| compound | case | method | remark | result |
|---|---|---|---|---|
| reaction Ti(N(CH3)2)Cl* → TiCl* + N(CH3)2* on Si/Ti-terminated C54-TiSi2(131) (axes a < b < c) | - | optB88-vdW//rev-vdW-DF2 | the same calculation in rev-vdW-DF2 missed its lab check; the saddle has no imaginary mode on a rigid slab | activation barrier from the adsorbed reactant 1.36 eV |
| the reaction Ru(PhEt)(chd)* → Ru(cyclo[C(CH2CH2)CHCHCHCHCH])(chd)* + H* on Ru(10-15) precovered with 5.9 NH per nm² | 1.69 nm² cell, PhEt: ethylbenzene, chd: 1,3-cyclohexadiene | r2SCAN+rVV10//rev-vdW-DF2 | the same calculation in rev-vdW-DF2 missed its lab check on clean surfaces' barriers; a bond is so stretched that an adsorbate may be little more than its pieces; the layer rearranges into a higher form than its reference, and a lower one may exist; an adsorbate's ring lies on the surface, and has nearly left its metal; it may split as it lands; the search may have missed a lower arrangement of the layer | activation barrier from the adsorbed reactant 0.92 eV |
| Al(N(CH3)2)2Cl* → Al(N(CH3)2)2* + Cl* step on Al-terminated ZrAl3(110) in the D0₂₃ (tI16) structure | - | optB88-vdW//rev-vdW-DF2 | the same calculation in rev-vdW-DF2 missed its lab check | activation barrier from the adsorbed reactant 0.31 eV; energy of the transition state relative to the gas-phase reactant -2.71 eV |
| bond scission of adsorbed CH3NC(CH3)NCH2 that gives CH3NC(CH3)NCH* and H* on copper (111) | - | RPBE//rev-vdW-DF2 | - | activation barrier from the adsorbed reactant 1.22 eV; energy of the transition state relative to the gas-phase reactant 1.13 eV |
| reaction Ni(dmap)2* → Ni(CH3N(CH3)CH2C(CH3)O)(dmap)* + H* on Ni/Si-terminated NiSi(010) (axes b < a < c) | dmap: 1-dimethylamino-2-propoxide | rev-vdW-DF2 | this method missed its lab check; a much lower path may exist | activation barrier from the adsorbed reactant 1.45 eV; energy of the transition state relative to the gas-phase reactant -2.22 eV |
| reaction Ir(C2H4)2(acac)* → Ir(C2H4)(acac)* + C2H4* on Ir(111) precovered with 5.0 C2H5 per nm² | 1.61 nm² cell, acac: acetylacetonate | rev-vdW-DF2 | this method missed its lab check on clean surfaces' barriers; DFT didn't follow the whole path | activation barrier from the adsorbed reactant 1.98 eV |
| the reaction Mo((CH3)3CN)2(N(CH3)2)2* → Mo((CH3)3CN)2(N(CH3)2)* + N(CH3)2* on Mo(321) precovered with 7.8 O per nm² | 1.67 nm² cell | rev-vdW-DF2 | this method missed its lab check on clean surfaces' barriers; the layer rearranges into a higher form than its reference, and a lower one may exist; it may split as it lands | activation barrier from the adsorbed reactant 0.56 eV |
| reaction Cu(P(CH3)3)(Cp)* → Cu(Cp)* + P(CH3)3* on Al-terminated θ-CuAl2(001) precovered with 21.9 Cu per nm² | slab cell with a surface area of 1.83 nm² | rev-vdW-DF2 | this method missed its lab check on clean surfaces' barriers; an adsorbate's ring lies on the surface, and has nearly left its metal; it may split as it lands; the layer has a lower arrangement that the search missed; the layer is metastable | activation barrier from the adsorbed reactant 0.18 eV |
| reaction Sc(Me-amd)3* → Sc(CH3NC(CH3)NCH2)(Me-amd)2* + H* on Al/Sc-terminated Al3Sc(111) precovered with 2.5 CH3CH(CH2)CH3 per nm² | 2.03 nm² cell, Me-amd: N,N'-dimethylacetamidinate | r2SCAN+rVV10//rev-vdW-DF2 | the same calculation in rev-vdW-DF2 missed its lab check on clean surfaces' barriers | activation barrier from the adsorbed reactant 1.08 eV; energy of the transition state relative to the gas-phase reactant -0.99 eV; energy of the transition state less that on the clean surface, both relative to the gas 0.73 eV |
| dissociation of adsorbed Al(CH3CH(CH2)CH3)2Cl into adsorbed Al(CH3CH(CH2)CH3)Cl and CH3CH(CH2)CH3 on Al/Ru-terminated RuAl(110) | - | optB88-vdW//rev-vdW-DF2 | the same calculation in rev-vdW-DF2 missed its lab check | activation barrier from the adsorbed reactant 0.23 eV; energy of the transition state relative to the gas-phase reactant -2.37 eV |
| the reaction CHCHNH2* → CHCHNH* + H* on Co/Si-terminated CoSi2(110) | - | RPBE//rev-vdW-DF2 | - | activation barrier from the adsorbed reactant 0.86 eV |
| CH3OH* → CH3* + OH* on CH2CHCH2-precovered Rh(211) (2.8 CH2CHCH2/nm²) | slab cell with a surface area of 1.07 nm² | optB88-vdW//rev-vdW-DF2 | the same calculation in rev-vdW-DF2 missed its lab check on clean surfaces' barriers | activation barrier from the adsorbed reactant 1.71 eV; reverse activation barrier from the separately adsorbed products 2.05 eV; energy of the transition state relative to the gas-phase reactant 1.02 eV; energy of the transition state less that on the clean surface, both relative to the gas 0.54 eV |
| the reaction C2H5* → C2H4* + H* on Al-terminated Ni2Al3(10-11) | - | rev-vdW-DF2 | this method missed its lab check | activation barrier from the adsorbed reactant 1.25 eV |
| the reaction SiH3CH3* → SiH2CH3* + H* on Ni-terminated δ-Ni2Si(100) (axes b < a < c) precovered with 13.4 Si per nm² | 1.05 nm² cell | RPBE//rev-vdW-DF2 | the surface itself rearranges; the reactant is unbound in this method, so this means little | activation barrier from the adsorbed reactant 0.68 eV |
| splitting of surface-bound Ta(CH3O)4(NH) into surface-bound Ta(CH3O)4 and NH on the nitrogen-terminated (10-11) face of the epsilon phase of TaN | - | RPBE//rev-vdW-DF2 | - | activation barrier from the adsorbed reactant 0.21 eV |
| reaction cyclo[CCHCHCHCHCHCHCH]* → CHCHCHCHCHCCHCH* on Al/Cu-terminated η2-CuAl(001) (axes b < c < a) | - | r2SCAN+rVV10//rev-vdW-DF2 | the same calculation in rev-vdW-DF2 missed its lab check | activation barrier from the adsorbed reactant 1.20 eV |